First-principles data

At the Stillinger-Weber (force field) level, Hg2TeSe (space group P-4m2) shows a mixing energy relative to HgTe and HgSe in the F4̄3m structure of 8.210 meV atom⁻¹.
According to DFT-PBEsol, GaSrSiH (space group P3m1, no. 156) (under biaxial strain of +1% in the (0001) plane) has a C33 of 63.06 GPa, a C44 of 44.05 GPa, a strain energy of 1.873 meV atom⁻¹, a mean biaxial stress (tension positive) of 1.755 GPa, a Poisson's ratio (Voigt–Reuss–Hill average) of 0.168 and a polycrystalline P-wave velocity of 5.112 km s⁻¹.
According to DFT-PBEsol, NaN3 (space group R-3m) (at 3 GPa) has a wavenumber of the lowest-lying optical phonon at the Brillouin zone centre (negative if imaginary) of 137.7 cm-1.
At the DFT-PBEsol level, Al₂GaScN₄ (space group P4mm, no. 99) shows a calculated Eg^dir of 0.686 eV.